C on O's site with added H near the interface of amorphous SiO2 on amorphous InGaZnO4, 2.5 Å into the amorphous InGaZnO4 from interface 2
functional: HISS
remark: one site in one model; one charge is only metastable; the glass itself may hold the carrier; includes a wider rearrangement of the stack; its depth differs with its charge; the same calculation in HSE06 missed its lab check
E_t − E_v (+1/0), a-InGaZnO4: 3.91 eV

amorphous Ga2O3, O atom (bonded to 3 Ga; to 4 Ga without the defect; 2.51 Å from the defect) at interstitial H (charge -1; as a hydroxyl; nearest metals Ga at 2.4 Å, Ga at 2.5 Å, Ga at 2.7 Å, Ga at 2.9 Å and Ga at 3.2 Å)
functional: DFT (r2SCAN)
remark: such values missed their lab check; a learned potential made the glass; metals trap two of the electrons; includes a lasting rearrangement of the glass
¹⁷O quadrupolar coupling constant C_Q: 5.60 MHz
η_Q: 0.48

β-Si3N4(10-10) covered with NH2 (4.5 nm⁻²) and NH (4.5 nm⁻²), band of the Hf-N stretch of N bonded to two C and Hf (mixed with the rock of CH3 bonded to N; 2 modes per cell) at the reacting site after the step N-H* + Hf(NMe2)4 → N-Hf(NMe2)3* + HNMe2, 1.3 nm² cell
functional: DFT-PBEsol
remark: the product may have lower forms
average length of the stretching bonds: 2.055 Å

molybdenum monophosphide (space group #187), unsupported (0001) film with a thickness of 3.02 nm, made, 19 atomic layers, both faces Mo-terminated, with 5.5 O atoms/nm² adsorbed in an ordered layer on the top face, 300 K, current along [1-100]
functional: PBEsol + non-self-consistent spin-orbit coupling on rescaled r²SCAN geometries
remark: not checked against measurements
Sharvin conductance per width G_Sh/W at a Fermi-level offset of -0.2 eV: 22.0 G₀/nm
Sharvin conductance per width G_Sh/W at a Fermi-level offset of -0.1 eV: 22.4 G₀/nm
Sharvin conductance per width G_Sh/W at a Fermi-level offset of +0.1 eV: 21.0 G₀/nm
Sharvin conductance per width G_Sh/W at a Fermi-level offset of +0.2 eV: 20.5 G₀/nm

the reaction CH2CH(CH)O* → CH2CHO* + CH* on Pt(111)
functional: optB88-vdW//rev-vdW-DF2
remark: the same calculation in rev-vdW-DF2 missed its lab check
activation energy from the adsorbed reactant: 0.59 eV

zinc blende AlN with Be on 25% of the cation sites and Sn on 25% of the cation sites, stress-free, one quasi-random Al24Be12Sn12N48 cell
functional: DFT (LDA)
remark: not checked against measurements
unit-cell parameter a: 4.385 Å

the aqueous cleavage of the Ti-O bond of Ti(OH)3-OTi(OH)3 (a cluster model of TiO2) by H2SO4, 3 further explicit waters, etchant at 1 mol/L, its parts already together, a path on which the metal first binds the new group
functional: r²SCAN-D4/SMD//B3LYP-D4
remark: this method missed its lab check; the metal has fewer neighbors than in many solids, so may react far more easily than its film; the metal may hold too few waters; ωB97M-V's barriers on metals are below measured ones; forms with a further bridge, which can be much lower, were left out
Δ‡G at 25 °C (greatest increase from the reactants or any preceding local minimum): 36.5 kJ mol⁻¹
log₁₀(k_TST/s⁻¹) per bond (25 °C, [preassociated etchant] = 1 M): 6.4

polar o-HfO2 with 6.25% of the cations replaced by Y and 1.56% of the O sites left vacant as compensation, clamped to the polar phase's (111) plane at -1% biaxial strain, in its own lowest orientation, one quasi-random Hf30Y2O63 cell
functional: DFT (LDA)
remark: not checked against measurements
calculated band gap (counting any defect levels): 3.35 eV

zinc-blende gallium monoarsenide (space group #216), N-Si pair (N_As–Si_Ga), charge -1, Cs symmetry, local vibrational mode: the 4th highest of 5
functional: DFT (r2SCAN)
isotopic shift in harmonic frequency on replacing the defect's ¹⁴N with ¹⁵N: -0.5 cm-1
isotopic shift Δν in the harmonic approximation (³⁰Si relative to ²⁸Si at the Si atom of the defect): -7.2 cm-1

monoclinic ZrO2(010) between TiN(001) electrodes with 5.5 more O per nm², added F atom (bonded to 5 Ti at 2.12 to 2.54 Å; 2.4 Å into the electrode from the electrode's outer plane) at interstitial F (2.4 Å into the electrode from the electrode's outer plane) in a stack
functional: r²SCAN ΔSCF
remark: atoms' shifts narrowly missed their lab check; one small model of the interface; includes a wider rearrangement of the stack; atoms move off their sites
Fermi-level-referenced F 1s binding energy (calibrated with one measured line): 685.96 eV

TaC (space group Fm-3m), in shear on (111) along [11-2], other stresses relaxed
functional: DFT (r2SCAN)
remark: past the first instability in r2SCAN
elastic strain energy per atom at a shear strain of 14%: 166.8 meV atom⁻¹
elastic strain energy per atom at a shear strain of 17.5%: 252.3 meV atom⁻¹
elastic strain energy per atom at a shear strain of 21%: 349.7 meV atom⁻¹
elastic strain energy per atom at a shear strain of 24.5%: 454.1 meV atom⁻¹
elastic strain energy per atom at a shear strain of 28%: 563.7 meV atom⁻¹
elastic strain energy per atom at a shear strain of 31.5%: 680.1 meV atom⁻¹

amorphous In-Ga-Zn-O (In:Ga:Zn = 3:2:1), In atom (bonded to 6 O at 2.13 to 2.40 Å), defect-free, quenched sample 7
functional: r²SCAN with semicore states
remark: such values missed their lab check, which had only other elements; a learned potential made the glass
C_Q(¹¹⁵In): 135 MHz